Calculated properties

According to ωB97M-V/C-PCM//B3LYP-D4, the aqueous cleavage of the Si-H bond of Si(SiH3)3-H (a cluster model of silicon) by HF (3 further explicit waters, etchant at 1 mol/L, direct path with no adduct) (remark: this method missed its lab check) has a Gibbs energy of the reactant complex relative to the separated reactants (25 °C) of 36.6 kJ/mol, a Gibbs energy of the transition state relative to the separated reactants (Si-F forms, Si-H breaks and 4 H transfers, 25 °C) of 117.1 kJ/mol and a Gibbs energy of the product complex relative to the separated reactants (25 °C) of -18.0 kJ/mol.

According to r2SCAN + Boltzmann transport with a constant relaxation time, Y3Rh3Ga8 (Immm) (relaxed using the r2SCAN functional, a the shortest axis and c the longest) (remark: this method missed its lab check on Hall coefficients for a constant mean free path; the mean Hall coefficient's sign depends on the scattering that is assumed) has an ordinary weak-field Hall coefficient at 295 K (negative if electron-like) (field along a) of -6.86 ×10⁻¹⁰ m³/C, an ordinary weak-field Hall coefficient at 295 K (negative if electron-like) (field along b) of -1.17 ×10⁻¹⁰ m³/C, an ordinary weak-field Hall coefficient at 295 K (negative if electron-like) (field along c) of 0.570 ×10⁻¹⁰ m³/C and an ordinary weak-field Hall coefficient at 295 K (negative if electron-like) (averaged over directions) of -2.49 ×10⁻¹⁰ m³/C.